{"compound": "amorphous SiO2 surface with an OH density of 4.1 nm⁻²", "system": "reaction O-H* + Mo(NMe2)4 → O-Mo(NMe2)3* + HNMe2 (Mo(NMe2)4 = tetrakis(dimethylamido)molybdenum) at a full inhibitor layer of (dimethylamino)trimethylsilane (bound by SiMe3(NMe2) + H* → SiC3H9* + C2H7N; 2.8 per nm²), less one molecule per cell,, 1.45 nm² supercell, gas pressure 10 Pa", "method": "transition-state theory on HSE06-D3(BJ)//r²SCAN+rVV10", "remark": "not checked against measurements; from a constrained structure, not a true saddle; its electronic state is in doubt; one patch of a glass that a learned potential made; the slab has a lower form; with estimated vibrations", "Arrhenius activation energy of the reaction from the adsorbed state at 250 °C [eV]": 1.08, "log10 of the rate constant from the adsorbed state in s⁻¹ at 250 °C": -0.5, "log10 of the back-reaction rate constant in s⁻¹ at 250 °C": 1.3, "log10 of the reaction probability at 250 °C": -12.9}
{"compound": "amorphous Si3N4 with 4.3 NH2 and 4.3 NH per 100 Å² of surface", "system": "reaction N-H* + HfCl4 → N-HfCl3* + HCl at a full inhibitor layer of benzenethiol (bound by PhSH + NH2* → C6H5S* + NH3; 3.4 per nm²), 1.16 nm² supercell, gas pressure 10 Pa", "method": "transition-state theory on r²SCAN+rVV10", "remark": "not checked against measurements; its edge-sharing tetrahedra may be unusually reactive; one patch of a glass that a learned potential made; the slab has a lower form; with estimated vibrations", "Arrhenius activation energy of the reaction from the adsorbed state at 250 °C [eV]": 1.65, "base-10 logarithm of the Arrhenius A factor for reaction from the adsorbed precursor state in s⁻¹ at 250 °C": 10.8, "log10 of the rate constant from the adsorbed state in s⁻¹ at 250 °C": -5.2, "log10 of the back-reaction rate constant in s⁻¹ at 250 °C": 12.4, "log10 of the reaction probability at 250 °C": -18.3}